gaseous ZrCp⁻ (triplet, anion of: (cyclopentadienyl)zirconium) was studied in B2GP-PLYP-D3(BJ)//ωB97X-D3(BJ), where its ΔE_el(triplet → quintet) equals 0.31 eV. An H atom (neighbours Zn at 1.86 Å (which has 4 O), Ga at 1.94 Å (4 O), Ga at 2.19 Å (4 O); nearest O at 2.13 and 2.16 Å) with the most spin in its sphere at interstitial H (charge 0; as H on metal; nearest metals Zn at 1.9 Å, Ga at 1.9 Å, Ga at 2.2 Å, Ga at 2.9 Å and Zn at 2.9 Å) in a-Ga-Zn-O (cation ratio Ga:Zn = 5:1) was studied in HSE06 on r²SCAN geometries (remark: a learned potential made the glass; this form is never the stable one in HSE06), where its s-orbital spin population in the atom's PAW sphere equals 0.289 electrons. Within optB88-vdW//rev-vdW-DF2, SiBr2I adspecies on the Si termination of C54 TiSi2(111) (remark: the same calculation in rev-vdW-DF2 missed its lab check) is found to have a reaction energy of formation from gaseous HBr, SiH4, HI and H2 of -3.48 eV. The reaction HF(g) → F(surface) + 1/2 H2(g) on F-adsorbed Cu(111) (θ = 6.1 F/nm², initially adsorbate-free surface) (simulation cell with a 0.66 nm² cross-section parallel to the surface) was studied in r²SCAN+rVV10 (remark: this method missed its lab check), where its integral reaction energy at this coverage, averaged from zero coverage equals -0.37 eV. Within r²SCAN on r²SCAN+rVV10 geometries, a surface Ru atom (bonded to 9 Ru, and to N of the adsorbate; 0.1 Å above the adsorbate-free surface's top heavy atom; one of 2 alike) beside the adsorbed product of the step NH2* → NH* + H* (earlier: NH2 is adsorbed alone) on bare Ru(0001) slab (at a coverage of 0.99/nm²) (remark: the product may have lower forms) is found to have a ground-state QTAIM charge of Ru of 0.17 e and a Q_Bader of Ru (final state, incl. core-hole charge) of -0.14 e. A defect pair of magnesium substituting for hafnium and a missing oxygen atom in monoclinic HfO2 (charge -1, spin 1/2, on the O site with 3 Hf at a mean 2.08 Å, about C1 symmetry, nucleus: O with 3 Hf at 2.05 to 2.11 Å, 2.11 Å from the atom with the most spin) was studied in HSE06, where its oxygen-17 hyperfine interaction tensor eigenvalue closest to zero equals -3.02 MHz, its oxygen-17 hyperfine interaction tensor eigenvalue with the middle absolute value equals -3.63 MHz, its principal component of A(¹⁷O) with the largest absolute value equals -14.0 MHz and its core spin-polarisation contribution to A_iso(¹⁷O) equals 1.40 MHz. Within B2GP-PLYP-D3(BJ)//ωB97X-D3(BJ), the gas-phase dissociation HfCpF3 → HfCpF2 + F (remark: not checked against measurements) is found to have a BDE at 0 K of 6.74 eV. Within r²SCAN+rVV10, rutile TiO2 with 2 Ti replaced by Sc and 1 oxygen vacancy in a supercell of 8 formula units (lowest-energy configuration found, (110) film under +2% biaxial strain, space group Imm2) (remark: not checked against measurements; for one orientation of the dopants) is found to have a strain energy referenced to the fully relaxed, stress-free cell of 40.7 meV per formula unit and an average biaxial stress (+ tensile, − compressive) of 9.6 GPa. Within ωB97X-D3(BJ), gaseous FNO2 (name: nitryl fluoride) is found to have a vibrational zero-point energy of 0.385 eV. The reaction O-H* + Ru(EtCp)2 → O-Ru(EtCp)* + EtCpH (Ru(EtCp)2 = bis(ethylcyclopentadienyl)ruthenium) at a full inhibitor layer of (dimethylamino)trimethylsilane (bound by SiMe3(NMe2) + H* → SiC3H9* + C2H7N; 3.9 per nm²) on a-Ta2O5 with an OH site density of 4.7 sites/nm² (cell footprint 1.27 nm²) was studied in optB88-vdW//r²SCAN+rVV10 (remark: not checked against measurements; from a constrained structure, not a true saddle; one patch of a glass that a learned potential made; the slab has a lower form), where its energy of the transition state with respect to the separated reactants equals 5.74 eV and its inhibitor-induced shift in transition-state energy (inhibited minus uninhibited surface, each at its best site) equals 5.90 eV. Within RPBE//rev-vdW-DF2, the NH(ads) layer on ScSi(010) (Sc/Si-term., c < a < b) (1.16 nm² of surface per periodic cell) (remark: not checked against measurements; lies above a mixture of thinner and denser layers in rev-vdW-DF2) is found to have an integral formation energy per adsorbate at 6.9 nm⁻², NH3(g)/H2(g) references of -0.11 eV and an integral formation energy per adsorbate at 12.0 nm⁻², NH3(g)/H2(g) references of 0.06 eV. An O atom (bonded to 1 In, 1 Ga and 2 Zn; 2.74 Å from the defect) at interstitial H (charge -1; as H on metal; nearest metals Ga at 1.6 Å, In at 2.1 Å, Zn at 2.6 Å, Zn at 3.2 Å and Zn at 3.3 Å) in amorphous phase of InGaZnO4 (3 K/ps quench) was studied in LAK on r²SCAN geometries (remark: such values missed their lab check; a learned potential made the glass; usually not the lowest form at this charge; includes a lasting rearrangement of the glass), where its ¹⁷O quadrupole coupling C_Q (eQV_zz/h) equals -1.90 MHz.